Relaxed structures from a DFT study of these cases:
- an O vacancy with added F near the interface of Al2SiO5 on GaN(0001)
- an O vacancy near the interface of Al2SiO5 on GaN(0001)

They can include metastable forms and reference structures, such as a clean host or a free molecule. Learned potentials proposed many of the starting structures, and made any amorphous part.

A periodic cell (Al30FGa75H4N75O76Si15, charge -1), relaxed in HSE06:
276
Lattice="11.4785 0 0 -0.4415 11.47 0 0.5053 -0.5656 23.5528" pbc="T T T"
N 2.712 3.978 0.016
N 11.189 4.769 0.014
N 5.018 6.331 0.01
N 3.604 0.908 0.146
N 0.496 1.697 0.056
N 8.061 5.584 0.056
N 10.27 7.879 0.102
N 7.241 8.662 0.067
N 1.002 10.164 0.059
N 9.396 10.907 0.101
Ga 8.449 0.734 0.526
Ga 5.41 1.442 0.535
Ga 7.601 3.742 0.487
Ga 4.48 4.563 0.523
Ga 3.635 7.569 0.529
Ga 1.456 5.305 0.591
Ga 9.882 6.033 0.631
Ga 6.712 6.898 0.626
Ga 5.845 9.885 0.57
Ga 2.82 10.561 0.623
Ga 2.28 2.24 0.659
Ga 10.71 3.025 0.651
Ga 0.579 8.365 0.677
Ga 8.934 9.129 0.737
Ga -0.315 11.421 0.712
N 8.481 0.706 2.515
N 5.413 1.47 2.51
N 7.594 3.758 2.47
N 4.525 4.511 2.52
N 3.621 7.575 2.539
N 2.297 2.219 2.615
N 10.695 2.998 2.602
N 1.441 5.311 2.573
N 9.826 6.058 2.585
N 6.738 6.834 2.588
N 0.559 8.355 2.613
N 5.846 9.894 2.559
N 2.759 10.624 2.592
N -0.337 11.402 2.64
N 8.949 9.126 2.659
Ga 4.954 6.302 3.145
Ga 6.724 0.198 3.181
Ga 3.643 0.946 3.183
Ga 0.541 1.724 3.241
Ga 8.913 2.49 3.159
Ga 5.84 3.252 3.151
Ga 2.762 4.016 3.173
Ga 11.159 4.785 3.198
Ga 8.046 5.538 3.167
Ga 1.888 7.075 3.22
Ga 10.272 7.838 3.234
Ga 7.158 8.617 3.211
Ga 4.085 9.35 3.184
Ga 1.004 10.136 3.244
Ga 9.362 10.923 3.232
N 6.723 0.196 5.147
N 8.921 2.484 5.125
N 5.839 3.25 5.117
N 2.75 4.007 5.145
N 8.048 5.533 5.132
N 4.95 6.303 5.119
N 3.634 0.948 5.155
N 0.539 1.712 5.197
N 11.146 4.776 5.154
N 1.87 7.078 5.176
N 10.266 7.844 5.185
N 7.159 8.608 5.17
N 4.073 9.364 5.155
N 0.987 10.139 5.196
N 9.368 10.908 5.182
Ga 11.574 -0.071 5.828
Ga 8.485 0.71 5.788
Ga 5.394 1.473 5.766
Ga 2.314 2.226 5.793
Ga 10.686 2.994 5.772
Ga 7.599 3.751 5.761
Ga 4.514 4.526 5.757
Ga 1.434 5.285 5.775
Ga 9.816 6.048 5.763
Ga 6.71 6.81 5.752
Ga 3.645 7.579 5.782
Ga 0.557 8.355 5.817
Ga 8.926 9.116 5.792
Ga 5.829 9.88 5.788
Ga 2.758 10.636 5.81
N 8.494 0.704 7.743
N 5.383 1.477 7.719
N 10.687 2.987 7.73
N 7.6 3.743 7.717
N 4.501 4.522 7.716
N 1.429 5.286 7.728
N 9.822 6.049 7.713
N 6.703 6.804 7.709
N 3.642 7.576 7.733
N 8.926 9.107 7.75
N 5.82 9.881 7.748
N 11.559 -0.083 7.797
N 2.301 2.215 7.769
N 0.564 8.37 7.774
N 2.745 10.631 7.781
Ga 6.714 0.21 8.337
Ga 11.144 4.769 8.338
Ga 8.045 5.541 8.304
Ga 10.27 7.834 8.349
Ga 7.148 8.587 8.345
Ga 3.642 0.939 8.393
Ga 0.518 1.711 8.376
Ga 8.93 2.486 8.376
Ga 5.822 3.26 8.352
Ga 2.745 4.016 8.367
Ga 4.942 6.294 8.38
Ga 1.885 7.067 8.368
Ga 4.06 9.34 8.419
Ga 9.338 10.881 8.419
Ga 0.987 10.151 8.455
N 8.062 5.546 10.234
N 6.709 0.235 10.264
N 0.496 1.701 10.345
N 8.94 2.499 10.345
N 5.813 3.276 10.3
N 2.723 4.012 10.335
N 11.151 4.758 10.289
N 4.931 6.273 10.337
N 1.886 7.058 10.301
N 10.303 7.818 10.289
N 7.13 8.57 10.285
N 3.646 0.937 10.364
N 4.051 9.311 10.382
N 9.289 10.865 10.404
N 0.971 10.184 10.47
Ga 9.821 6.045 10.839
Ga 5.415 1.48 10.932
Ga 2.282 2.212 10.859
Ga 7.587 3.796 10.879
Ga 1.413 5.305 10.929
Ga 6.709 6.782 10.878
Ga 0.578 8.333 10.921
Ga 5.835 9.889 10.873
Ga 11.472 -0.059 11.02
Ga 8.425 0.729 10.981
Ga 10.695 3.013 10.968
Ga 4.487 4.52 11
Ga 8.896 9.018 10.986
Ga 3.624 7.523 11.092
Ga 2.803 10.62 11.097
H 8.985 8.606 12.459
O 5.983 10.326 12.59
O 2.239 2.049 12.726
O 7.555 3.827 12.732
O 9.773 5.663 12.681
O 6.83 6.409 12.665
O 0.993 8.213 12.722
O 5.484 1.815 12.8
O 4.146 4.179 12.839
O 1.131 5.463 12.822
O 11.058 0.373 12.864
O 8.32 1.102 12.863
O 11.109 3.153 12.879
O 3.547 7.063 12.869
O 3.261 10.629 12.878
Al 0.606 1.75 13.491
Al 3.877 2.211 13.526
Al 7.11 2.283 13.521
Al 11.106 4.828 13.489
Al 8.181 5.443 13.5
Al 2.13 6.628 13.746
Al 9.496 0.172 13.864
O 8.143 10.074 13.961
Si 6.46 10.07 14.066
Si 0.569 8.814 14.161
Al 6.341 7.048 14.27
Si 4.267 4.751 14.384
O 10.502 8.88 14.396
Si 2.859 10.844 14.405
O 1.357 10.181 14.471
O 8.118 7.043 14.594
O 5.936 8.653 14.604
O 3.493 0.957 14.732
O 5.506 5.626 14.812
Al 8.853 8.628 14.815
O 8.75 4.518 14.879
O 4.185 3.211 14.993
O 2.863 5.385 15.009
O 1.155 7.508 15.027
O 6.506 -0.291 15.135
O 0.79 1.573 15.135
O 7.082 2.52 15.211
O 11.159 5.258 15.265
O 9.654 0.742 15.443
O 3.571 10.279 15.808
Si 9.735 4.763 16.061
Al 0.118 6.741 16.404
O 8.662 9.237 16.381
Al 3.842 2.189 16.485
Al 5.234 10.948 16.646
Al 1.133 1.008 16.672
Si 6.704 2.399 16.734
O 5.406 1.372 16.848
Al 2.506 4.772 16.785
O 9.973 3.393 16.908
O 0.797 10.7 16.949
Al 9.464 1.146 17.047
O 1.406 3.399 16.95
O 9.684 6.09 17.022
O 2.788 1.014 17.298
O 11.187 8.191 17.256
O 3.883 3.822 17.376
O 1.495 6.131 17.355
Al 2.672 10.637 17.376
O 7.843 1.595 17.636
O 6.406 3.668 17.64
O 3.983 6.728 17.744
O 6.534 10.001 17.687
Al 11.464 3.221 17.843
O 6.745 6.77 17.786
Si 8.144 9.621 17.804
O 11.211 1.363 17.931
Si 0.425 9.424 17.911
O 2.035 9.01 18.098
O 9.378 -0.366 18.236
O 4.225 10.691 18.174
Al 8.431 6.695 18.3
Al 2.454 7.274 18.407
Si 5.367 6.906 18.591
Al 5.087 3.956 18.786
O 8.5 8.41 18.808
O 11.25 10.085 19.196
Al 10.77 0.034 19.292
O 11.2 4.139 19.266
Al 5.463 10.063 19.255
O 8.76 5.346 19.445
O 5.09 8.306 19.421
Al 7.53 1.635 19.528
O 5.375 5.563 19.596
O 6.934 -0.006 19.736
O 9.044 2.602 19.686
F 3.652 3.375 19.722
Si 9.681 4.124 19.842
O 2.014 6.981 20.015
O 6.296 2.776 20.12
O 10.794 0.877 20.872
O 5.44 10.089 21.176
O 1.741 -0.359 21.293
O 1.402 2.642 21.295
O 8.048 9.895 21.309
Si 7.307 -0.47 21.437
O 7.987 1.126 21.366
O 10.103 3.798 21.43
O 2.245 4.799 21.406
O 6.378 7.375 21.41
O 9.373 7.368 21.35
O 2.94 9.114 21.352
Al 9.518 2.001 21.541
Al 3.164 3.268 21.538
Al 5.432 5.879 21.535
O 0.253 6.07 21.51
Si 2.326 6.419 21.496
O 3.953 6.806 21.529
Al 4.624 8.526 21.535
O 0.247 8.672 21.501
O 4.316 1.814 21.572
Si 5.645 2.706 21.638
Al 0.473 4.249 21.639
Al 0.922 1.05 21.743
O 4.953 4.18 21.656
Al 7.888 8.191 21.71
Si 1.535 9.628 21.833
Si 10.855 7.367 21.9
H 8.644 5.086 22.596
H 9.886 10.266 22.636
H 4.087 0.434 22.677
N 6.333 2.65 23.297
N 7.204 -0.374 23.356
N 2.297 6.567 23.405
N 9.493 1.939 23.458
N 4.63 8.758 23.523

A periodic cell (Al30FGa75H4N75O76Si15, charge +1), relaxed in HSE06:
276
Lattice="11.4785 0 0 -0.4415 11.47 0 0.5053 -0.5656 23.5528" pbc="T T T"
N 11.208 4.781 0.036
N 1.058 10.154 0.046
N 3.605 0.939 0.054
N 0.464 1.669 0.11
N 8.144 5.553 0.069
N 10.356 7.865 0.083
N 9.414 10.873 0.06
N 2.706 3.963 0.15
Ga 3.668 7.557 0.421
Ga 8.51 0.738 0.488
Ga 5.41 1.449 0.526
Ga 7.613 3.733 0.516
Ga 5.953 9.825 0.531
Ga 6.841 6.862 0.591
Ga 2.854 10.584 0.633
Ga 2.229 2.18 0.722
Ga 10.686 3.017 0.658
Ga 1.447 5.31 0.689
Ga 9.913 6.042 0.664
Ga 0.644 8.36 0.683
Ga 8.934 9.079 0.657
Ga -0.311 11.376 0.723
Ga 4.459 4.377 0.769
N 3.679 7.53 2.436
N 8.496 0.689 2.469
N 5.419 1.432 2.494
N 7.616 3.735 2.506
N 6.741 6.796 2.542
N 5.885 9.869 2.505
N 2.31 2.179 2.642
N 10.7 2.984 2.602
N 1.451 5.288 2.62
N 9.843 6.047 2.599
N 0.604 8.331 2.602
N 8.969 9.092 2.598
N 2.792 10.604 2.572
N -0.322 11.364 2.639
N 4.521 4.478 2.654
Ga 6.745 0.169 3.166
Ga 3.668 0.916 3.222
Ga 8.925 2.464 3.18
Ga 5.878 3.201 3.199
Ga 11.154 4.766 3.236
Ga 8.061 5.513 3.184
Ga 4.983 6.286 3.19
Ga 1.933 7.06 3.221
Ga 10.296 7.829 3.23
Ga 7.188 8.584 3.186
Ga 4.127 9.319 3.153
Ga 9.366 10.884 3.211
Ga 0.533 1.691 3.255
Ga 2.743 3.975 3.258
Ga 1.029 10.113 3.25
N 6.731 0.166 5.124
N 8.93 2.454 5.132
N 5.848 3.212 5.145
N 8.051 5.515 5.138
N 4.959 6.282 5.134
N 7.17 8.577 5.137
N 4.089 9.328 5.12
N 3.646 0.918 5.171
N 0.544 1.687 5.197
N 2.748 3.974 5.191
N 11.15 4.752 5.173
N 1.894 7.055 5.162
N 10.28 7.825 5.171
N 1.003 10.112 5.187
N 9.37 10.881 5.157
Ga 11.578 -0.1 5.82
Ga 8.488 0.679 5.792
Ga 5.41 1.433 5.792
Ga 2.314 2.189 5.825
Ga 10.691 2.965 5.793
Ga 7.612 3.727 5.777
Ga 4.521 4.497 5.784
Ga 1.439 5.27 5.801
Ga 9.82 6.034 5.774
Ga 6.72 6.794 5.773
Ga 3.655 7.556 5.804
Ga 0.568 8.328 5.817
Ga 8.931 9.092 5.785
Ga 5.846 9.85 5.779
Ga 2.773 10.598 5.815
N 8.483 0.678 7.739
N 5.391 1.439 7.738
N 10.689 2.958 7.741
N 7.6 3.72 7.724
N 4.498 4.497 7.734
N 1.431 5.267 7.74
N 9.819 6.032 7.714
N 6.697 6.789 7.72
N 3.635 7.545 7.744
N 8.92 9.088 7.732
N 5.83 9.852 7.734
N 11.563 -0.108 7.777
N 2.302 2.186 7.787
N 0.559 8.336 7.765
N 2.749 10.593 7.78
Ga 11.144 4.749 8.34
Ga 8.041 5.521 8.305
Ga 6.718 0.168 8.368
Ga 3.643 0.906 8.395
Ga 0.518 1.678 8.391
Ga 8.927 2.456 8.382
Ga 5.821 3.232 8.358
Ga 2.737 3.992 8.393
Ga 4.938 6.269 8.403
Ga 1.874 7.045 8.399
Ga 10.258 7.822 8.35
Ga 7.155 8.569 8.368
Ga 4.079 9.306 8.415
Ga 0.976 10.115 8.443
Ga 9.342 10.862 8.401
N 8.046 5.529 10.228
N 6.707 0.187 10.31
N 8.926 2.47 10.35
N 5.802 3.248 10.305
N 11.142 4.742 10.276
N 1.852 7.04 10.333
N 10.263 7.821 10.286
N 7.139 8.553 10.31
N 3.642 0.897 10.363
N 0.496 1.671 10.359
N 2.702 3.986 10.363
N 4.916 6.247 10.365
N 4.073 9.272 10.361
N 0.944 10.143 10.449
N 9.295 10.864 10.359
Ga 9.815 6.037 10.805
Ga 5.406 1.453 10.925
Ga 2.284 2.175 10.876
Ga 7.581 3.781 10.858
Ga 6.701 6.764 10.887
Ga 0.533 8.308 10.947
Ga 5.834 9.848 10.94
Ga 11.459 -0.088 11.026
Ga 8.445 0.692 10.984
Ga 10.688 2.999 10.95
Ga 4.469 4.485 11.008
Ga 1.382 5.282 10.988
Ga 8.898 9.04 11.002
Ga 2.777 10.561 11.006
Ga 3.598 7.506 11.105
H 9.059 8.965 12.53
O 9.781 5.749 12.63
O 2.261 1.93 12.743
O 7.568 3.813 12.719
O 6.843 6.412 12.682
O 6.057 10.134 12.693
O 5.493 1.798 12.797
O 11.1 3.132 12.831
O 0.738 8.148 12.786
O 3.137 10.286 12.778
O 11.021 0.323 12.887
O 8.333 0.985 12.889
O 4.113 4.1 12.857
O 1.068 5.428 12.867
O 3.444 7.061 12.875
Al 0.575 1.736 13.435
Al 7.143 2.233 13.425
Al 10.993 4.788 13.545
Al 8.225 5.438 13.463
Al 3.878 2.161 13.57
Al 2.026 6.643 13.773
Al 9.489 0.087 13.961
Si 0.386 8.797 14.22
Si 6.396 9.969 14.223
Si 2.685 10.668 14.236
Al 6.304 6.953 14.3
O 1.098 10.264 14.328
Si 4.179 4.713 14.373
O 8.081 10.014 14.356
O 3.756 0.68 14.585
O 9.171 4.438 14.612
O 8.065 6.908 14.695
O 10.371 8.799 14.711
O 5.482 5.503 14.8
O 5.923 8.539 14.781
O 2.882 5.495 15.029
O 0.841 1.661 15.082
O 7.211 2.371 15.117
O 3.953 3.2 15.067
O 1.112 7.582 15.112
Al 8.725 8.496 15.139
O 6.338 -0.34 15.194
O 11.361 5.198 15.332
O 9.825 0.669 15.541
O 3.269 10.071 15.671
Si 9.907 4.685 16.001
Al 4.945 0.006 16.097
Al 0.88 0.71 16.45
Al 0.099 6.732 16.483
Si 6.672 2.423 16.583
Al 3.418 2.502 16.742
O 5.199 1.682 16.769
O 9.728 6.093 16.839
Al 9.53 1.613 16.922
O 9.9 3.343 16.853
O 1.816 3.494 16.861
Al 2.744 5.085 16.852
O 8.559 8.668 16.876
O 0.618 10.475 16.875
O 2.632 0.875 16.995
O 6.629 3.874 17.238
Al 2.498 10.531 17.257
O 1.5 6.199 17.434
O 3.9 6.618 17.463
O 7.77 1.614 17.588
O 6.745 6.843 17.6
O 11.132 8.048 17.601
O 3.977 3.963 17.697
O 11.263 1.369 17.845
O 4.151 10.811 17.863
Al 8.509 6.834 18.051
Si 0.353 9.372 18.066
Al 0.759 2.999 18.163
Si 5.305 6.962 18.233
O 2.007 9.036 18.174
Si 8.201 9.58 18.183
O 6.709 10.104 18.22
Al 2.489 7.335 18.404
O 9.045 10.969 18.375
Al 5.505 4.1 18.519
O 11.349 4.218 18.988
Al 5.209 9.972 18.965
O 4.783 8.263 19.066
F 1.868 2.226 19.177
O 8.878 5.43 19.203
O 8.414 8.286 19.235
Al 10.809 0.157 19.283
O 11.36 10.219 19.314
Al 7.567 2.037 19.361
O 5.374 5.679 19.361
O 9.185 2.698 19.5
Si 9.857 4.234 19.593
O 6.218 3.095 19.774
O 2.213 7.004 20.028
O 7.628 0.811 20.644
O 5.492 10.248 20.813
O 10.716 1.03 20.869
Al 5.527 6.24 20.997
Al 8.095 8.21 21.111
O 10.283 3.953 21.218
O 6.38 7.707 21.168
O 2.489 4.771 21.314
O 9.536 7.259 21.329
O 3.026 9.315 21.295
O 8.137 9.945 21.28
O 1.717 -0.281 21.371
Al 9.383 2.308 21.459
O 4.642 2.605 21.486
O 0.513 6.096 21.528
Si 2.394 6.388 21.499
O 0.367 8.655 21.465
Si 6.894 10.922 21.481
O 1.411 2.68 21.561
O 7.793 3.167 21.594
O 4.054 6.907 21.589
Al 4.65 8.705 21.57
Al 0.524 4.275 21.701
Al 0.795 1.077 21.795
Si 6.174 3.135 21.753
Si 1.579 9.694 21.828
Al 3.087 3.233 21.854
Si 10.996 7.348 21.901
O 5.864 4.936 22.123
H 4.053 0.376 22.589
H 8.698 4.984 22.605
H 9.915 10.254 22.595
N 7.218 -0.353 23.261
N 9.481 1.938 23.381
N 2.368 6.53 23.393
N 6.293 2.682 23.516
N 5.61 5.494 23.526
N 7.77 8.025 23.489
N 4.697 8.796 23.479

A periodic cell (Al30FGa75H4N75O76Si15, net moment 1 μB), relaxed in HSE06:
276
Lattice="11.4785 0 0 -0.4415 11.47 0 0.5053 -0.5656 23.5528" pbc="T T T"
N 0.488 1.667 0.044
N 3.612 0.897 0.054
N 8.088 5.553 0.1
N 10.281 7.856 0.086
N 7.238 8.607 0.078
N 1.001 10.14 0.051
N 9.39 10.872 0.091
Ga 8.469 0.718 0.512
Ga 5.401 1.463 0.541
Ga 1.468 5.28 0.548
Ga 3.647 7.537 0.535
Ga 2.275 2.201 0.634
Ga 10.71 2.998 0.65
Ga 7.624 3.732 0.587
Ga 4.526 4.523 0.587
Ga 9.894 6.013 0.628
Ga 6.702 6.825 0.638
Ga 5.846 9.828 0.578
Ga 2.824 10.537 0.605
Ga 0.584 8.339 0.669
Ga 8.939 9.087 0.742
Ga -0.319 11.388 0.717
N 8.479 0.686 2.493
N 5.41 1.44 2.504
N 7.616 3.738 2.538
N 4.521 4.494 2.549
N 1.457 5.281 2.529
N 3.629 7.561 2.535
N 5.852 9.88 2.542
N 2.308 2.2 2.576
N 10.704 2.975 2.594
N 9.84 6.04 2.582
N 6.734 6.806 2.594
N 0.569 8.331 2.6
N 2.765 10.613 2.565
N -0.334 11.38 2.635
N 8.953 9.102 2.655
Ga 6.728 0.18 3.186
Ga 3.646 0.925 3.19
Ga 0.55 1.702 3.237
Ga 8.929 2.462 3.184
Ga 5.845 3.228 3.169
Ga 2.761 3.993 3.186
Ga 11.17 4.766 3.193
Ga 8.061 5.528 3.193
Ga 4.954 6.288 3.172
Ga 1.895 7.05 3.212
Ga 10.283 7.817 3.239
Ga 7.162 8.593 3.213
Ga 4.086 9.337 3.185
Ga 1.011 10.114 3.24
Ga 9.363 10.9 3.231
N 6.729 0.181 5.143
N 3.636 0.933 5.149
N 8.933 2.463 5.136
N 5.842 3.232 5.125
N 2.751 3.989 5.144
N 11.156 4.761 5.145
N 8.057 5.525 5.146
N 4.953 6.29 5.131
N 4.078 9.352 5.147
N 0.55 1.696 5.185
N 1.876 7.059 5.164
N 10.274 7.83 5.183
N 7.162 8.595 5.165
N 0.995 10.122 5.186
N 9.372 10.893 5.176
Ga 11.581 -0.087 5.827
Ga 8.491 0.691 5.799
Ga 5.398 1.456 5.774
Ga 2.318 2.21 5.804
Ga 10.699 2.979 5.778
Ga 7.607 3.737 5.766
Ga 4.517 4.511 5.767
Ga 1.44 5.272 5.785
Ga 9.829 6.035 5.771
Ga 6.715 6.8 5.767
Ga 3.647 7.568 5.79
Ga 0.564 8.34 5.819
Ga 8.931 9.101 5.796
Ga 5.833 9.866 5.795
Ga 2.761 10.621 5.816
N 8.498 0.692 7.746
N 5.386 1.465 7.721
N 10.698 2.979 7.73
N 7.605 3.734 7.718
N 4.505 4.514 7.719
N 1.436 5.278 7.731
N 9.833 6.039 7.715
N 6.707 6.799 7.716
N 3.645 7.57 7.737
N 8.931 9.097 7.749
N 5.824 9.872 7.749
N 11.566 -0.093 7.793
N 2.306 2.206 7.771
N 0.571 8.361 7.773
N 2.75 10.621 7.781
Ga 6.718 0.2 8.345
Ga 11.153 4.761 8.347
Ga 8.053 5.534 8.305
Ga 3.645 0.929 8.401
Ga 0.524 1.7 8.384
Ga 8.938 2.477 8.375
Ga 5.826 3.251 8.355
Ga 2.751 4.007 8.377
Ga 4.945 6.287 8.387
Ga 1.889 7.061 8.38
Ga 10.277 7.825 8.356
Ga 7.155 8.582 8.357
Ga 4.066 9.333 8.429
Ga 9.347 10.871 8.423
Ga 0.992 10.142 8.464
N 8.069 5.546 10.232
N 6.711 0.231 10.269
N 0.501 1.696 10.349
N 8.947 2.496 10.339
N 5.816 3.27 10.3
N 2.73 4.008 10.342
N 11.16 4.756 10.296
N 4.935 6.27 10.343
N 1.89 7.058 10.311
N 10.308 7.814 10.294
N 7.137 8.572 10.296
N 3.645 0.93 10.367
N 4.057 9.31 10.39
N 9.297 10.863 10.402
N 0.977 10.179 10.479
Ga 9.826 6.041 10.844
Ga 5.412 1.475 10.935
Ga 2.285 2.208 10.869
Ga 7.594 3.795 10.866
Ga 1.423 5.304 10.941
Ga 6.714 6.78 10.88
Ga 0.581 8.33 10.936
Ga 5.841 9.887 10.891
Ga 11.477 -0.061 11.03
Ga 8.432 0.726 10.974
Ga 10.701 3.009 10.971
Ga 4.494 4.516 11.008
Ga 8.906 9.018 10.993
Ga 3.63 7.523 11.101
Ga 2.809 10.617 11.112
H 9.017 8.632 12.472
O 5.972 10.334 12.607
O 2.239 2.056 12.736
O 7.559 3.833 12.714
O 9.778 5.66 12.686
O 6.837 6.416 12.667
O 0.974 8.219 12.745
O 8.32 1.105 12.849
O 5.467 1.824 12.799
O 1.15 5.472 12.833
O 11.06 0.378 12.874
O 11.114 3.157 12.879
O 4.147 4.189 12.853
O 3.545 7.086 12.879
O 3.27 10.641 12.896
Al 0.606 1.757 13.498
Al 3.87 2.236 13.546
Al 7.104 2.286 13.479
Al 11.124 4.833 13.483
Al 8.182 5.442 13.497
Al 2.127 6.656 13.764
Al 9.491 0.19 13.87
O 8.135 10.094 13.97
Si 6.452 10.079 14.083
Si 0.557 8.833 14.182
Al 6.353 7.055 14.272
Si 4.268 4.778 14.39
O 10.496 8.925 14.444
Si 2.86 10.862 14.42
O 1.361 10.197 14.478
O 8.13 7.053 14.593
O 5.942 8.657 14.621
O 3.475 0.976 14.752
O 5.528 5.627 14.813
Al 8.841 8.647 14.819
O 8.713 4.511 14.889
O 4.144 3.247 15.023
O 2.897 5.455 15.034
O 1.13 7.526 15.053
O 6.496 -0.287 15.158
O 0.779 1.595 15.151
O 7.063 2.498 15.162
O 11.149 5.252 15.255
O 9.655 0.776 15.444
O 3.565 10.307 15.844
Si 9.729 4.762 16.039
Al 0.085 6.75 16.424
O 8.601 9.245 16.385
Al 3.742 2.225 16.509
Al 1.088 0.909 16.64
Si 6.654 2.44 16.672
Al 5.205 11.028 16.656
O 5.345 1.427 16.836
Al 2.598 4.883 16.837
O 9.995 3.373 16.883
O 1.486 3.5 16.896
O 0.783 10.636 16.932
Al 9.455 1.303 17.016
O 9.687 6.103 16.986
O 2.726 0.999 17.317
O 11.161 8.177 17.341
O 1.464 6.166 17.379
Al 2.659 10.64 17.406
O 3.883 3.796 17.469
O 6.44 3.762 17.518
O 7.77 1.59 17.584
O 3.923 6.634 17.707
Al 11.55 3.247 17.773
O 6.719 6.784 17.764
Si 8.148 9.677 17.813
O 6.534 10.104 17.765
O 11.244 1.388 17.907
Si 0.405 9.422 17.96
O 9.366 -0.307 18.215
O 2.026 9.025 18.171
O 4.221 10.753 18.22
Al 8.419 6.728 18.255
Al 2.432 7.276 18.425
Si 5.325 6.851 18.546
Al 5.156 3.914 18.761
O 8.472 8.444 18.806
O 11.241 4.12 19.226
Al 5.45 10.021 19.231
O 11.239 10.16 19.212
Al 10.739 0.106 19.255
O 8.795 5.355 19.349
O 5.01 8.266 19.348
Al 7.49 1.72 19.428
O 9.082 2.588 19.529
O 5.351 5.536 19.57
Si 9.697 4.123 19.741
O 6.04 2.669 19.826
F 3.673 3.513 19.898
O 7.105 0.055 19.982
O 2.058 6.923 20.038
O 10.689 0.885 20.894
O 5.341 10.019 21.1
O 1.769 -0.38 21.305
O 1.396 2.571 21.268
O 9.37 7.333 21.332
O 7.698 1.902 21.411
O 10.087 3.817 21.355
O 6.36 7.46 21.379
O 2.913 8.986 21.381
O 8.028 9.84 21.369
Al 9.465 2.122 21.549
Al 3.07 3.229 21.536
O 6.641 4.413 21.54
O 2.219 4.771 21.459
Al 5.661 5.847 21.492
O 0.211 6.037 21.474
Si 2.408 6.388 21.509
O 4.047 6.652 21.518
Al 4.617 8.409 21.508
O 0.222 8.66 21.48
Si 6.748 10.789 21.497
O 4.719 2.266 21.629
Si 6.336 2.851 21.639
Al 0.433 4.253 21.604
Al 0.851 0.992 21.739
Al 7.913 8.134 21.739
Si 1.523 9.584 21.83
Si 10.852 7.335 21.881
H 4.094 0.316 22.59
H 8.573 4.995 22.635
H 9.895 10.223 22.628
N 7.186 -0.353 23.274
N 2.316 6.552 23.386
N 9.489 1.921 23.45
N 6.351 2.672 23.482
N 3.28 3.367 23.486
N 11.702 4.168 23.537
N 5.486 5.714 23.541
N 4.637 8.733 23.495
